{"compound": "Ag12AuIn3", "space_group": "P4/mmm", "method": "PBEsol", "energy of formation [eV per atom]": -0.06}
{"compound": "Hf3Ta3Si4", "space_group": "Amm2", "method": "PET-OMat-S (machine-learned potential)", "bulk modulus [GPa]": 176}
{"compound": "BiSbS3", "system": "sheet", "method": "r2SCAN+rVV10", "electron affinity [eV]": 5.08}
{"compound": "potassium ytterbium diselenide", "space_group": "P63/mmc", "method": "PBEsol", "bulk modulus [GPa]": 41}